First-principles data

HISS+SOC gives Ag5Sn intermetallic (space group R32) a calculated E_gap of 0.00 eV.
Experimentally, Al2Se3 (α) has a density of 3.91 g/cm³. HSE06 gives dialuminum triselenide (space group Imm2) an a-axis length of 3.846 angstrom, a unit-cell edge length b of 11.66 angstrom, a c of 5.664 angstrom, a mass density of 3.803 g cm⁻³, an average nearest-neighbor distance of 2.361 angstrom and a minimum interatomic distance of 2.313 angstrom.
PBEsol gives Ba2N3P (space group Cmcm) a calculated lowest direct band-gap energy E_dir of 1.684 eV.
PET-OMat-S (machine-learned potential) gives the (010) surface of InGa4Al intermetallic (space group C2/m) (film thickness 9.6 Å) a surface energy per unit area of 0.39 J/m2.
HSE06+D3(BJ) predicts that a two-dimensional crystal of copper niobium selenide CuNb2Se6 (space group C2/m) (1L nanosheet) has a workfunction of 5.21 eV.
r2SCAN+D3(BJ)+SOC predicts that Sn substituting for Sb in BiLi2SbTe4 (space group P2/m) (1 in every 4 substituted) has a calculated largest energy gap near the Fermi level of 0.274 eV and a calculated E_LUMO − E_HOMO of 0.000 eV.
rev-vdW-DF2 predicts that Hf substituting for Sn in AgCuSe4SnZn (space group I-4) (1 in every 4 substituted) (remark: doubtful: it includes the strain energy of another functional's geometry) has a substitution energy of -1.95 eV.
r2SCAN+D3(BJ) gives the hafnium zirconium tin sulfide Hf2ZrSn2S10 (space group Cm) an a-axis length of 13.38 angstrom, a unit-cell edge length b of 3.642 angstrom, a c of 14.12 angstrom, a mass density of 4.863 g cm⁻³, an average nearest-neighbor distance of 2.534 angstrom and an interaxial angle β in the conventional cell of 92.86 deg.